Simulation summary

With r2SCAN+rVV10//rev-vdW-DF2, we obtain for the reaction Ru(chd)(CO)3* + O* → Ru(cyclo[CH2CHCHCHCHCH])(CO)3* + OH* on Ru(0001) (chd: 1,3-cyclohexadiene) (remark: this method puts whole depositions too far uphill) a reaction energy (each species adsorbed separately) of 0.42 eV.
Calculations on the H-transfer step from adsorbed SiHCl$_{2}$ to the Ni(111) surface, SiHCl$_{2}$* → SiCl$_{2}$* + H* with RPBE//rev-vdW-DF2 (remark: not checked against measurements) yield a reaction energy (each species adsorbed separately) of -0.73 eV.
With r2SCAN+rVV10//rev-vdW-DF2, we obtain for the elementary step cyclo[CH(SiH$_{2}$)CHCHCHCH]_ads → Cp_ads + SiH$_{2}$_ads at the silicon-terminated NbSi$_{2}$(10$\bar{1}$2) surface (remark: not checked against measurements) a reaction energy (each species adsorbed separately) of 0.27 eV.
Calculations on the reaction C5H9O2* + H2 → tBuCOOH + H* at a full inhibitor layer of pivalic acid (bound by tBuCOOH + OH* → C5H9O2* + H2O; 3.6 per nm²) on amorphous Al2O3 with 7.2 OH per nm² (1.11 nm² cell) with r2SCAN+rVV10 (remark: this method missed its lab check on layers' densities and losses; one patch of a glass that a learned potential made; the slab has a lower form) yield a reaction energy (from the separated reactants to the adsorbed products) of 0.82 eV, a reaction energy (from the separated reactants to the separated products) of 2.16 eV and a desorption energy of the gaseous product of 1.34 eV.
With PBE0-D3(BJ) on r2SCAN+rVV10 geometries, we obtain for the reaction Si-O + HBr → Si-Br + H-O of one molecule with one Si-O bond in glassy SiO$_{2}$ (minimum over the sampled bonds of this type) (remark: the same calculation in r2SCAN+rVV10 missed its lab check on reaction energies; a learned potential made the glass) a reaction energy (from the free gas and the empty glass, negative if favourable) of -0.43 eV.
Calculations on the reaction CHNH* → CNH* + H* on Mo(110) with rev-vdW-DF2 (remark: not checked against measurements) yield a reaction energy (each species adsorbed separately) of -0.05 eV.
With RPBE//rev-vdW-DF2, we obtain for the reaction tmeda* → CH3N(CH2)CH2CH2N(CH3)CH3* + H* on Ni/Si-terminated NiSi(111) (tmeda: tetramethylethylenediamine) (remark: not checked against measurements) a reaction energy (each species adsorbed separately) of -0.24 eV.
Calculations on the reaction SiCl4 → SiCl3* + Cl* on unpassivated, adsorbate-free p(2x2) Si(100) with asymmetric surface dimers (in-plane cell area 1.18 nm²) with rev-vdW-DF2//r2SCAN+rVV10 (remark: not checked against measurements; the path was followed in a higher electronic state) yield a reaction energy (from the separated reactants to the adsorbed products) of -2.11 eV.
Calculations on the reaction [C4H8O]* + Mo(CO)6 → [C4H8O]Mo(CO)5* + CO at a full inhibitor layer of butanal (bound by butanal → C4H8O*; 0.9 per nm²) on a-Si$_{3}$N$_{4}$ slab terminated by NH$_{2}$ (4.3 nm⁻²) and NH (4.3 nm⁻²) (in-plane cell area 1.16 nm²) with optB88-vdW//r2SCAN+rVV10 (remark: not checked against measurements; its edge-sharing tetrahedra may be unusually reactive; one patch of a glass that a learned potential made; the separated products may be too high; the slab has a lower form) yield a reaction energy (from the separated reactants to the separated products) of 1.32 eV.
Calculations on the reaction HCHO* → HCO* + H* on Si-terminated tetragonal MoSi2(112) with RPBE//rev-vdW-DF2 (remark: not checked against measurements) yield a reaction energy (each species adsorbed separately) of 0.29 eV.
Calculations on the dissociation of adsorbed HCl into adsorbed Cl and adsorbed H on the Si-terminated (111) surface of C54 TiSi$_{2}$ with RPBE//rev-vdW-DF2 (remark: not checked against measurements) yield a reaction energy (each species adsorbed separately) of -0.82 eV.
With optB88-vdW//rev-vdW-DF2, we obtain for the reaction cyclo[CH(SiI2)CHCHCHCH]* → (Cp)* + SiI2* on Si-terminated TaSi2(10-12) (remark: not checked against measurements) a reaction energy (each species adsorbed separately) of 0.46 eV.
Calculations on the reaction CH3CO* → CH2CO* + H* on Rh(111) with optB88-vdW//rev-vdW-DF2 (remark: not checked against measurements) yield a reaction energy (each species adsorbed separately) of 0.26 eV.
With optB88-vdW//r2SCAN+rVV10, we obtain for the reaction BuNH2 → C4H10N* + H* (by N-H scission; BuNH2 = butylamine) on a-HfO$_{2}$ with an OH site density of 6.7 sites/nm² (in-plane cell area 1.19 nm²) (remark: not checked against measurements; one patch of a glass that a learned potential made) a reaction energy (from the separated reactants to the adsorbed products) of -0.40 eV.
Calculations on the reaction CCCHCHO* + O* → CCCHCO* + OH* on Cu(111) with optB88-vdW//rev-vdW-DF2 (remark: not checked against measurements) yield a reaction energy (each species adsorbed separately) of 0.38 eV.
With ωB97M-V//r2SCAN+rVV10 with a CCSD(T) cluster correction, we obtain for the reaction Cl* + H* → HCl(g) (recombinative desorption) at the two atoms of one dimer (Si-Cl and C-H) on otherwise hydrogen-terminated Si(001) 2x1 surface (in-plane supercell area 2.36 nm²) (remark: not checked against measurements) a reaction energy (to the separated products) of 3.16 eV, a reaction energy (to the adsorbed products, before desorption) of 2.88 eV and a desorption energy of the gaseous product of 0.28 eV.
With RPBE//rev-vdW-DF2, we obtain for the reaction AlH(CH3)2Cl* + Rh(CO)2* → Al(CH3)2Cl* + RhH(CO)2* on Al/Rh-terminated RhAl(110) (remark: this method puts whole depositions too far uphill; a bond is so stretched that an adsorbate may be little more than its pieces) a reaction energy (each species adsorbed separately) of 0.28 eV.
Calculations on the reaction HfCl4 → HfCl3* + Cl* at a full inhibitor layer of diethyl disulfide (bound by Et2S2 → 2 C2H5S*; 2.7 per nm²) on bare W(110) slab (in-plane cell area 1.48 nm²) with optB88-vdW//r2SCAN+rVV10 (remark: not checked against measurements; the inhibitors move aside, over an unknown barrier) yield a reaction energy (from the separated reactants to the adsorbed products) of -0.44 eV.
Calculations on the reaction Ir(chd)* → Ir(cyclo[CH2CHCHCHCHCH])* + H* on Ir(111) (chd: 1,3-cyclohexadiene) with optB88-vdW//rev-vdW-DF2 (remark: this method puts whole depositions too far uphill) yield a reaction energy (each species adsorbed separately) of -0.04 eV.
With RPBE//rev-vdW-DF2, we obtain for the reaction SiF3I* → SiF3* + I* on Co/Si-terminated CoSi(100) (remark: not checked against measurements) a reaction energy (each species adsorbed separately) of -1.18 eV.
Calculations on CH$_{2}$CCHCCH* → CH$_{2}$CCHCC* + H* on Al/Ni-terminated NiAl(110) with optB88-vdW//rev-vdW-DF2 (remark: not checked against measurements) yield a reaction energy (each species adsorbed separately) of 0.19 eV.
With rev-vdW-DF2, we obtain for the reaction CH3* → CH2* + H* on Al-terminated RuAl(100) precovered with 7.4 CH3 per nm² (slab cell with a surface area of 1.07 nm²) (remark: not checked against measurements; the layer rearranges into a higher form than its reference, and a lower one may exist) a reaction energy (each species adsorbed separately) of 0.42 eV.
With HSE06-D3(BJ)//r2SCAN+rVV10, we obtain for the reaction SiH2Cl2 → SiH2Cl* + Cl* on unpassivated, adsorbate-free p(2x2) Ge(100) with asymmetric surface dimers (in-plane cell area 1.28 nm²) (remark: not checked against measurements) a reaction energy (from the separated reactants to the adsorbed products) of -1.53 eV.
With rev-vdW-DF2, we obtain for Al(C$_{2}$H$_{5}$)$_{2}$(CH$_{3}$O)* → Al(C$_{2}$H$_{5}$)(CH$_{3}$O)* + C$_{2}$H$_{5}$* on Al-terminated Al$_{3}$Ta(110) (remark: this method puts whole depositions too far uphill) a reaction energy (each species adsorbed separately) of 0.17 eV.
With RPBE//rev-vdW-DF2, we obtain for SiBr$_{3}$I* → SiBr$_{2}$I* + Br* on Si-terminated TiSi(210) (b < c < a) (remark: not checked against measurements) a reaction energy (each species adsorbed separately) of -1.51 eV.
With optB88-vdW//r2SCAN+rVV10, we obtain for the reaction Ru(tmm)(CO)3 → Ru(tmm)(CO)2* + CO (Ru(tmm)(CO)3 = tricarbonyl(trimethylenemethane)ruthenium) on W native oxide, modeled as a-WO$_{3}$ with 4.1 OH/nm² (in-plane cell area 1.46 nm²) (remark: not checked against measurements; one patch of a glass that a learned potential made) a reaction energy (from the separated reactants to the adsorbed products) of 0.40 eV, a reaction energy (from the separated reactants to the separated products) of 0.56 eV and a desorption energy of the gaseous product of 0.15 eV.
Calculations on the reaction Co(iPr-amd)2* → Co(CH3CH(CH2)NC(CH3)NCH(CH3)CH3)(iPr-amd)* + H* on Co(0001) (iPr-amd: N,N'-diisopropylacetamidinate) with RPBE//rev-vdW-DF2 (remark: this method puts whole depositions too far uphill; may be bound too weakly, as this method favours another spin) yield a reaction energy (each species adsorbed separately) of 0.23 eV.
With optB88-vdW//rev-vdW-DF2, we obtain for the reaction cyclo[CH2CH2CH2CHCH]* → cyclo[CH2CH2CHCHCH]* + H* on Al/Sc-terminated Al3Sc(111) (remark: not checked against measurements) a reaction energy (each species adsorbed separately) of 0.15 eV.
Calculations on the reaction O-H* + O-Mg(C5H5)* → (O)2Mg* + CpH (later ligand exchange; following O-H* + MgCp2 → O-Mg(C5H5)* + CpH; the grafted Mg is bonded to one O and one OH of the surface) on amorphous InGaZnO$_{4}$ surface bearing 6.9 OH groups per nm² (in-plane supercell area 1.16 nm²) with r2SCAN+rVV10 (remark: not checked against measurements; may be largely strain; one patch of a glass that a learned potential made) yield a reaction energy (to the separated products) of 1.19 eV, a reaction energy (to the adsorbed products, before desorption) of 0.33 eV and a desorption energy of the gaseous product of 0.86 eV.
Calculations on the reaction H2O* → OH* + H* on Si-terminated MnP-type RhSi(011) (axes b < a < c) with optB88-vdW//rev-vdW-DF2 (remark: not checked against measurements) yield a reaction energy (each species adsorbed separately) of -0.98 eV.
With r2SCAN+rVV10//rev-vdW-DF2, we obtain for H$_{2}$* + I* → HI* + H* on an Al-terminated Al$_{3}$Ti(110) slab (remark: not checked against measurements) a reaction energy (each species adsorbed separately) of 1.24 eV.
With r2SCAN+rVV10, we obtain for the reaction Si-O + H2 → Si-H + H-O of one molecule with one Si-O bond in methyl-terminated OSG (SiCOH) with Me/Si ≈ 0.67 (Si$_{27}$C$_{18}$O$_{45}$H$_{54}$ cell) (on average for 3 bonds taken as representative) (remark: this method missed its lab check on reaction energies; the glass is a bond-switching model) a reaction energy (from the free gas and the empty glass, negative if favourable) of 1.21 eV.